transition-state theory on r2SCAN+rVV10 gives the reaction RuO4 → RuO3* + O* at a full inhibitor layer of methanesulfonic acid (bound by MeSO3H → CH3SO3* + ½ H2; 5.7 per nm²), less one molecule per cell, on bare Ru(0001) (1.57 nm² cell, gas at 10 Pa) (remark: not checked against measurements; from a constrained structure, not a true saddle; the inhibitors move aside, over an unknown barrier; with estimated vibrations) an Arrhenius activation energy at 250 °C, relative to the adsorbed state of 0.99 eV, a log10 of the frequency factor for reaction of the adsorbed molecule in s⁻¹ at 250 °C of 13.2, a log10 of the first-order rate constant for reaction of the adsorbed species, in s⁻¹, at 250 °C of 3.7, a log k_b (base 10, backward reaction, s⁻¹) at 250 °C of 5.5 and a log10 of the forward turnover frequency in s⁻¹ at 250 °C, neglecting the reverse reaction of 3.6.
r2SCAN+rVV10 gives a neutral Sb atom on Ge's site in H-covered Ge(001)-2×1 (1.28 nm² cell) (remark: this method missed its lab check) an energy change on moving the atom from the ninth layer to the top layer of 0.11 eV, a second-layer (first subsurface layer) segregation energy, referenced to the ninth layer, negative if favourable of -0.17 eV, a segregation energy to the 3rd atomic layer from the 9th, between the dimer rows (negative = energetically favored) of -0.17 eV, an energy change on moving the atom from the ninth to the third layer, beneath a dimer row of -0.08 eV, a segregation energy from layer 9 to layer 4 (between dimer rows), negative if favorable of -0.16 eV and a segregation energy from the ninth to the fourth atomic layer (under a dimer row), negative if favourable of -0.01 eV.
harmonic transition-state theory on r2SCAN+rVV10//rev-vdW-DF2 gives the reaction Mo(N(CH3)2)(NH3)* → Mo(HN(CH3)2)(NH2)* on Mo/N-terminated β-Mo2N(001) (remark: the same calculation in rev-vdW-DF2 missed its lab check on barriers) a log10 k_fwd (s⁻¹) at 200 °C of -0.5, a log10 k_fwd (s⁻¹) at 300 °C of 2.1, a log10 k_fwd (s⁻¹) at 400 °C of 3.9 and a 300 °C reverse rate constant, log10(k/s⁻¹) of 1.6.
transition-state theory on rev-vdW-DF2//r2SCAN+rVV10 predicts that the reaction SiH3(NiPr2) → SiH3* + NiPr2* (SiH3(NiPr2) = (diisopropylamino)silane) at a full inhibitor layer of butanethiol (bound by BuSH → C4H9S* + ½ H2; 5.9 per nm²), less one molecule per cell, on pristine Mo(110) (1.54 nm² cell, gas at 10 Pa) (remark: not checked against measurements; from a constrained structure, not a true saddle; the final products' energy is unknown; the inhibitors move aside, over an unknown barrier; with estimated vibrations) has a log10 of the net turnover frequency in s⁻¹ at 150 °C, neglecting competing reactions of -29.6, a log10 of the net turnover frequency in s⁻¹ at 250 °C, neglecting competing reactions of -24.3 and a log10 of the net turnover frequency in s⁻¹ at 350 °C, neglecting competing reactions of -20.6.
ωB97M-V/SMD//B3LYP-D4 predicts that TS3 (GeF3-OGe(OH)3 + HCl, Ge–O cleavage path, GeO2 cluster model, aq.) (3 further explicit waters, etchant at 1 mol/L, its parts already together, associative path; at this point: H transfer) has a Ge-O WBO (bond to leaving group) of 0.49, an IAO partial charge of the central Ge of 1.68 e and an IAO atomic charge on the departing O atom of -0.84 e.
ωB97M-V/SMD//B3LYP-D4 gives the intermediate minimum along the reaction coordinate for Ga–N scission by H3PO4 in the water-solvated GaN model cluster Ga(OH)2(H2O)-NHGa(OH)2(H2O) (3 further explicit waters, etchant at 1 mol/L, a path on which the metal first binds the new group; at this point: with the bond whole and a new group other than water on the metal) a Ga-N WBO (bond to leaving group) of 0.54, an IAO partial charge of the central Ga of 1.32 e and an IAO atomic charge on the departing N atom of -0.95 e.
scalar-relativistic r2SCAN predicts that an isolated pair of neutral Cr and Ta atoms (lowest electronic state found) has an energy difference ΔE between the second-lowest and lowest electronic configurations found at a separation of 0.3 Å of 0.72 eV, an energy difference ΔE between the second-lowest and lowest electronic configurations found at a separation of 0.35 Å of 0.89 eV, an energy difference ΔE between the second-lowest and lowest electronic configurations found at a separation of 0.4 Å of 0.03 eV, an energy difference ΔE between the second-lowest and lowest electronic configurations found at a separation of 0.45 Å of 0.11 eV, an energy difference ΔE between the second-lowest and lowest electronic configurations found at a separation of 0.5 Å of 0.43 eV and an energy difference ΔE between the second-lowest and lowest electronic configurations found at a separation of 0.6 Å of 0.36 eV.
ωB97M-V//r2SCAN+rVV10 predicts that AlMe2Cl adsorbed on GaN(0001), with OH on three in four of the top Ga atoms and H2O on the rest (coverage 0.95 per nm², intact) (remark: not checked against measurements; the slab has an unscreened polarization field; the surface is metastable, as it has a lower form) has an E(adsorbate/surface) − E(surface) − ½E([AlMe2Cl]2) of -0.98 eV.
r2SCAN meta-GGA predicts that an O atom (neighbours Ga at 1.91 Å (which has 5 O), In at 2.15 Å (5 O), In at 2.20 Å (5 O), In at 2.51 Å (6 O); 2.63 Å from the defect) at an O vacancy (charge +1; the missing O was bonded to 3 In and 1 Ga; nearest metals In at 2.1 Å, In at 2.1 Å, Ga at 2.4 Å, In at 2.6 Å and In at 3.6 Å) in amorphous ternary oxide containing indium and gallium in a mole ratio of 3 to 1 (remark: not checked against measurements; a learned potential made the glass; it may ionize in a larger cell; this form is never the stable one in HSE06) has an isotropic hyperfine interaction constant of the ¹⁷O nucleus of -47.2 MHz, a principal value of A(¹⁷O) with the smallest magnitude of -39.6 MHz, a principal value of A(¹⁷O) with the second-largest magnitude of -39.6 MHz and a largest-magnitude principal component of the oxygen-17 hyperfine interaction of -62.3 MHz.
rev-vdW-DF2 predicts that the decomposition BO* → B* + O* on the Si-terminated RhSi(011) slab (MnP prototype, axes b < a < c) has a B-O bond length in the transition state (breaking bond) of 2.62 Å, an imaginary frequency of the transition state (magnitude, rigid slab) of 90 1/cm, a net Bader charge on the adsorbate in the activated complex of -1.70 e and a ZPVE correction to the forward barrier height of -0.05 eV.
r2SCAN-D4//ωB97X-D3(BJ) gives the gas-phase dissociative electron attachment e⁻ + Nb(NtBu)(NEt2)3 → Nb(NEt2)3⁻ + NtBu (remark: not checked against measurements; the double hybrid and the other functionals disagree) a 0 K thermochemical threshold energy of 5.23 eV.
DFT-LDA predicts that polar orthorhombic (Pca21) HfO2 with Cd on 6.25% of the cation sites and compensating vacancies on 3.12% of the O sites (stress-free, one quasi-random Hf30Cd2O62 cell, lowest unconstrained path found for polarization reversal in 32 formula units) (remark: not checked against measurements) has a ferroelectric switching energy barrier of 31.2 meV per formula unit.
scalar-relativistic r2SCAN gives an isolated Sr⁰–I⁰ atom pair (lowest electronic state found, relative to the separate atoms) (remark: not checked against measurements) an interatomic potential at 2.4 Å of -1.636 eV and an interatomic potential at 2.6 Å of -2.912 eV.
transition-state theory on optB88-vdW//r2SCAN+rVV10 gives the reaction HfCp(NMe2)3 → C11H22HfN3* + H* (by C-H scission; HfCp(NMe2)3 = (cyclopentadienyl)tris(dimethylamido)hafnium) at a full inhibitor layer of HCOOH (bound by HCOOH → CHO2* + ½ H2; 6.7 per nm²), less one molecule per cell, on bare Cu(111) (1.48 nm² cell, gas at 10 Pa) (remark: not checked against measurements; with estimated vibrations) an Arrhenius activation energy at 250 °C, relative to the adsorbed state of 0.34 eV, a log10 of the first-order rate constant for reaction of the adsorbed species, in s⁻¹, at 250 °C of 9.8, a log k_b (base 10, backward reaction, s⁻¹) at 250 °C of 7.9 and a log10 of the reaction probability per surface collision at 250 °C of 0.0.
CCSD(T)//ωB97X-D3(BJ) predicts that gaseous BMe(OiPr) (name: isopropoxo(methyl)boron) (remark: not checked against measurements) has a vertical ionisation energy (VIE) of 7.14 eV, an ionization energy (adiabatic) of 5.47 eV, an adiabatic electron affinity (EA_a) of 0.25 eV and a vertical detachment energy of the anion of 0.50 eV.
DD-r2SCAN + one-dimensional multiphonon theory with HSE06 coupling gives Re on Hf's site in monoclinic HfO2 (P21/c) (net spin 3 μB at charge -2 and 2 μB at charge -3, in a metastable form at charge -3) (remark: one charge is never the lowest (negative U); the spin is unsure; depends on where the coupling is taken; such values missed their lab check badly, and real capture can be far faster) a direct multiphonon electron capture cross-section at 300 K, charge state -2 of 3.9e-20 cm².
rev-vdW-DF2 gives an ordered monolayer of the phosphonic acid C4H11O3P (R-PO(OH)2 → RPO3H* + ½ H2, R = butyl) on clean silver (111) surface (3.97 molecules per nm², 2 per cell) (remark: this kind of calculation missed its lab check; such changes were mostly too negative) a WF shift vs. uncoated substrate of -0.60 eV.
r2SCAN+rVV10 predicts that the reaction HF(g) → F(surface) + 1/2 H2(g) on initially clean Al(111) after adsorption of 14.5 F atoms per nm² (0.83 nm² cell) (remark: this method missed its lab check; a rebuilt layer, which a real surface needn't reach) has a cumulative average reaction energy up to this coverage, starting from zero of -1.92 eV.
RPBE//r2SCAN+rVV10 gives the reaction Zr* + 4 F* + CH4(g) → Zr vacancy + ZrF3(CH3)(g) + HF(g) at a top Zr atom (originally bonded to 6 F) on (100) face of β-ZrF4 (1.54 nm² cell) (remark: r2SCAN+rVV10 missed its lab check on which materials etch) a ΔE_overall per atom removed of 2.97 eV.
r2SCAN meta-GGA predicts that the Zn_Al defect in YAG (Y3Al5O12) (on the 24d site with 4 O neighbours at a mean 1.77 Å) (remark: this charge state isn't settled) has a local magnetic moment on the Zn atom in charge state +2, within its PAW sphere of 0.00 Bohr magnetons.
LC-ωPBE-D3(BJ)/SMD//B3LYP-D4 predicts that the Ge–Si bond-breaking step for Ge(OSiH3)2(SiH3)-SiH3 + OH⁻ in aqueous solution (cluster model of the SiGe underlying the native oxide) (3 further explicit waters, etchant at 1 mol/L, associative path) (remark: this method missed its lab check; no saddle was found, so a constrained structure stands in for it) has a ΔG(isolated reactants → transition state 2) for cleavage of the Ge–Si bond at 25 °C of 85.3 kJ/mol.
ωB97M-V/C-PCM//B3LYP-D4 gives the conversion of Si(OH)2(CH3)(NHSiH3) and H3PO4 to Si(OH)2(CH3)(OP(O)(OH)2) and SiH3(NH2) in aqueous medium (undissociated molecules at 1 mol/L in pure water, no explicit solvent) (remark: checked against only a few measurements) a Gibbs free energy change for the reaction at 25 °C of -42.9 kJ/mol.
LAK on r2SCAN geometries gives a Ga atom (bonded to 4 O; 2.95 Å from the defect) at interstitial H (charge -1; as H on metal; nearest metals Zn at 1.7 Å, In at 2.2 Å, In at 2.2 Å, Ga at 2.9 Å and In at 3.3 Å) in amorphous InGaZnO4 of low density (4.75 g/cm³) (remark: such values missed their lab check; a learned potential made the glass; usually not the lowest form at this charge; includes a lasting rearrangement of the glass) a ⁷¹Ga quadrupolar coupling constant C_Q of 15.9 MHz.
scalar-relativistic r2SCAN gives an isolated Na⁰–La⁰ atom pair (lowest electronic state found) an energy difference ΔE between the second-lowest and lowest electronic configurations found at a separation of 1.2 Å of 0.14 eV, an energy difference ΔE between the second-lowest and lowest electronic configurations found at a separation of 1.3 Å of 0.17 eV, an energy difference ΔE between the second-lowest and lowest electronic configurations found at a separation of 1.4 Å of 0.02 eV, an energy difference ΔE between the second-lowest and lowest electronic configurations found at a separation of 1.5 Å of 0.10 eV, an energy difference ΔE between the second-lowest and lowest electronic configurations found at a separation of 1.6 Å of 0.02 eV and an energy difference ΔE between the second-lowest and lowest electronic configurations found at a separation of 1.8 Å of 0.07 eV.
DD-r2SCAN + one-dimensional multiphonon theory with HSE06 coupling gives Mg on Si's site next to interstitial H in alpha-quartz SiO2 (P3221) (net spin 0 μB at charge +1 and 1 μB at charge 0, in a metastable form at charge +1) (remark: it has rearranged away from the named sites; a lower electronic state was found; one vibration describes it poorly; from an extrapolated curve; other routes probably dominate; such values missed their lab check badly, and real capture can be far faster) a direct multiphonon electron capture cross-section at 300 K, charge state +1 of 2.8e-17 cm².
ωB97M-V/SMD//B3LYP-D4 with no outer waters predicts that the aqueous conversion of [TiF(OH)4]⁻ (trigonal bipyramidal, singlet) to [TiOF(OH)2]⁻ (tetrahedral, singlet) (balanced by liquid water) (remark: not checked against measurements) has a standard Gibbs energy difference (products − reactants) at 25 °C of -11.7 kJ/mol.
r2SCAN meta-GGA predicts that Mo at the coincidence interface of Ru(0001) with β-Si3N4(0001) (one solute atom per 1.58 nm², matched at 25:3 surface cells, rotated by 30°, Si3N4 strained by 2.6% and 2.6%) (remark: this method missed its lab check; an idealized interface, with no sites tried inside the Si3N4; may not be fully relaxed) has a change in ideal work of separation per segregant atom, Rice-Wang thermodynamic model, segregant on the Ru fracture surface (negative if embrittling) of 0.09 eV and a solute-induced change in work of separation, with the solute on the Ru side after fracture of 0.01 J/m^2.
r2SCAN-D4/SMD//B3LYP-D4 with no outer waters gives the aqueous conversion of [Co(NH3)(H2O)5]³⁺ (octahedral, singlet) to [Co(NH3)(H2O)5]³⁺ (octahedral, quintet) (remark: not checked against measurements) a standard Gibbs energy difference (products − reactants) at 25 °C of 58.1 kJ/mol.
rev-vdW-DF2 gives the band of the antisymmetric deformation of SiH3 bonded to Ge (4 modes per cell) at the reacting site after the step Si2H6(g) → SiH3* + SiH3* (at two bonded surface atoms (bare Ge and bare Ge)) on H/Si(110) (H-capped everywhere but the reacting site) (1.3 nm² cell) (remark: not checked against measurements; the product may have lower forms) an I_IR per cell (E ⊥ surface) of 4.3 km/mol.
DFT (PBEsol) gives pseudomorphic Fe on Cu(110) (remark: the same calculation in r2SCAN+rVV10 missed its lab check on wetting) an energy per atom to add ML 1, referenced to strain-free bulk metal (negative if wetting) of 0.89 eV, a film growth energy per atom for monolayer 2, referenced to the relaxed bulk metal of 0.02 eV, a film growth energy per atom for monolayer 3, referenced to the relaxed bulk metal of 0.15 eV, an excess surface energy of the monolayer-covered substrate over the bare substrate, bulk-metal reference of 1.58 J/m^2, a cohesive energy per atom of the first monolayer on the substrate, including film–substrate bonding, vs. free atoms (positive = bound) of 4.77 eV and an overlayer-to-subsurface energy difference per atom, E_sub − E_surf, for the first ML capped by one substrate layer of -0.32 eV.
r2SCAN+rVV10//rev-vdW-DF2 predicts that Ta(NH2)Cl5* → Ta(NH)Cl5* + H* on the N-terminated ε-TaN(10-11) surface (remark: the same calculation in rev-vdW-DF2 missed its lab check) has an energy barrier for the surface reaction from the adsorbed initial state of 0.47 eV.
r2SCAN + T-matrix and Boltzmann transport gives the Si_As defect in c-BAs (charge -1, no free-carrier scattering) (remark: this method missed its lab check on dopants that give free carriers) a κ_L at 300 K with 1 × 10¹⁷ defects/cm³ of 1440 W m-1 K-1, a lattice thermal conductivity κ_L (300 K, 1e18 defects/cm³) of 1310 W m-1 K-1, a lattice heat conductivity for 1 × 10¹⁹ defects per cubic centimeter at 300 K of 780 W m-1 K-1, a lattice thermal conductivity at 300 K for a defect concentration of 1 × 10²⁰ cm⁻³ of 259 W m-1 K-1 and a lattice thermal conductivity at 300 K for a defect concentration of 1 × 10²¹ cm⁻³ of 94.1 W m-1 K-1.